tetragonal TaIr (P4/mmm), neutral H interstitial defect (H_i), calculated in a cell of 32 atoms | DFT (PBEsol) | N(E) within ~0.4 eV of E_F 0.704 states/eV per atom
hexagonal TiIrGe (P63/mmc), Ta at the Ti position (Ta_Ti), 1 out of 12 | HSEsol | N(E) within ~0.4 eV of E_F 0.440 states/eV per atom
Hf2TaNb3N6 (P3m1), neutral Nb vacancy (site 1 of 3), 48-atom cell | DFT (PBEsol) | N(E) within ~0.4 eV of E_F 0.295 states/eV per atom
rhombohedral RhPd3Te6 (R3), In at the Pd position (In_Pd) (site 2 of 3), 1 out of 12 | optB88-vdW (remark: doubtful) | N(E) within ~0.4 eV of E_F 0.510 states/eV per atom
cubic Cu3AsSe4 (P-43m), Si at the As position (Si_As), 1 out of 8 | DFT (r2SCAN) | N(E) within ~0.4 eV of E_F 0.432 states/eV per atom
orthorhombic TiVCSi (Pmm2), neutral vanadium-on-Ti antisite (12-fold site), calculated in a cell of 32 atoms | v2-sregTM | N(E) within ~0.4 eV of E_F 0.631 states/eV per atom
TiCoSi (P-62m), Au substituting for Si (next to 6 Co and 3 Ti), 16.7% Au | LAK (remark: doubtful: the average over energy may be far from the value at the Fermi level itself, and can even change the other way) | N(E) within ~0.4 eV of E_F 0.650 states/eV per atom
Pd4CuAl3 (P4/mmm), neutral Pd-on-Al antisite (14-fold site), 32-atom cell | DFT (PBEsol) | N(E) within ~0.4 eV of E_F 0.355 states/eV per atom
cubic MgTiIrRh (F-43m), neutral Mg-on-Ir antisite (Mg_Ir), calculated in a cell of 32 atoms | DFT (PBEsol) | N(E) within ~0.4 eV of E_F 0.313 states/eV per atom
hexagonal PdPtGe (P63mc), As at the Ge position (As_Ge), 1 out of 12 | DFT (r2SCAN) | N(E) within ~0.4 eV of E_F 0.329 states/eV per atom
trigonal ZrPtSe2Te2 (P3m1), neutral Zr-on-Pt antisite (Zr_Pt) (next to 3 Se and 3 Te), calculated in a cell of 36 atoms | hybrid DFT (HSE06) | N(E) within ~0.4 eV of E_F 0.243 states/eV per atom
Pd3Cu13 (Amm2) | DFT (LDA) | N(E) within ~0.4 eV of E_F 0.301 states/eV per atom
tetragonal Sr2RuZnO6 (I4/m), neutral Zn vacancy (V_Zn), calculated in a cell of 40 atoms | DFT (PBEsol) | N(E) within ~0.4 eV of E_F 0.444 states/eV per atom | spin polarisation in the vicinity of the Fermi level 48.19 % | total magnetization of the cell 5.874 μB | largest local magnetic moment (spin contribution) 0.804 μB
tetragonal MgNb2Ir2 (P4/mbm), Ta at the Nb position (Ta_Nb), 1 out of 12 | rev-vdW-DF2 | N(E) within ~0.4 eV of E_F 0.622 states/eV per atom
monoclinic PdAu3Cu3Sn5 (Cm), neutral Au-on-Sn antisite (Au_Sn) (site 2 of 5), calculated in a cell of 36 atoms | DFT (LDA) | N(E) within ~0.4 eV of E_F 0.399 states/eV per atom
orthorhombic Fe3PdNi4 (Pmma), Co at the Fe position (Co_Fe) (site 3 of 3), 1 out of 12 | r2SCAN+rVV10 | N(E) within ~0.4 eV of E_F 0.661 states/eV per atom | spin polarisation in the vicinity of the Fermi level -58.62 % | total magnetization of the cell 47.24 μB | largest local magnetic moment (spin contribution) 3.195 μB